cubic Sc₃Co₄Ag (space group Im-3m) by r2SCAN → magnetization M 0.00 μ_B/atom
chalcopyrite MgSnP₂ by r2SCAN+rVV10 → crystal density 3.43 g/cm³, energy above the convex hull of competing phases -4 meV/atom, cohesive energy (E_coh) 3.50 eV per atom
Zr2N (space group P42/mnm) by r2SCAN → average volume per atom 16.1 Å3/atom
orthorhombic LiCaGa₂ (space group Cmcm) by r2SCAN+rVV10 → intermediate principal plasma energy normalized to the largest 0.75, solar absorptance α_s (flat surface) 42 %, light transmittance τ_v of a layer of thickness 10 nm under daylight illumination 26 %, plasmonic figure of merit −ε′/ε″ at 633 nm 0.09, reflectance R at λ = 633 nm 58 %, difference in reflectivity between polarization directions at a wavelength of 633 nm 18 points
monoclinic MgGa₂Al₄SiN₈ (space group Pm) by r2SCAN+rVV10 → average volume per atom 10.7 Å3/atom
rhombohedral ZnNiO₃ (space group R-3) by r2SCAN+U → formation enthalpy -1.12 eV per atom
monoclinic Ag₂Zn₂Fe(PO₄)₃ (space group Cc) by r2SCAN+U → magnetization M 0.00 μ_B/atom
monoclinic CrF₂ (space group P2₁/c) by r2SCAN+U → crystal density 3.81 g/cm³, energy above the convex hull of competing phases 14 meV/atom [measured: density 3.79 g/cm³ (monoclinic)]
rhombohedral GaAlSe₃ (space group R3m) by r2SCAN+rVV10 → formation enthalpy -0.83 eV per atom
ScTiN2 (space group P4/mmm), spin-orbit: if heavy by r2SCAN → r2SCAN electron-phonon resistivity at 300 K in the lowest-resistivity direction, including any SOC correction 14.28 uOhm cm, r2SCAN electrical resistivity anisotropy ratio (max/min, including any SOC correction) 1.52, Ziman resistivity ρ_e-ph at T = 77 K (r²SCAN plus SOC correction, if any) 1.48 uOhm cm, d ln ρ_e-ph/dT at T = 300 K (r2SCAN, SOC-corrected where applicable) 0.438 % per K, τ_Drude (300 K, r2SCAN, SOC-corrected where applicable) 7.6 fs, plasma energy ħω_p calculated with r2SCAN, including any SOC shift 5.90 eV
tetragonal ScCuAl₄ (space group I4/mmm) by r2SCAN → ρ(300 K) for 8 nm × 8 nm wire from r2SCAN 22.6 uOhm cm
trigonal Ta₃V₆WGe₂ (space group P3m1) by PBEsol → incompressibility 212 GPa
cubic La₂W₂O₉ (space group I2₁3) by r2SCAN → rigidity modulus 45 GPa, Young modulus 121 GPa
BaHgSnP2 (space group Cc), (010) surface by r2SCAN → ionisation energy 4.39 eV
trigonal Si₂Te₃ (space group P-31m) by r2SCAN+D4 → magnetization M 0.00 μ_B/atom
monoclinic CrTi₂V₂O₈ (space group Pc) by r2SCAN+U with the gap of HSE06, with independent particles → imaginary part of the film's refractive index at 193 nm 1.09, optical constant n of the film at a wavelength of 193 nm 2.20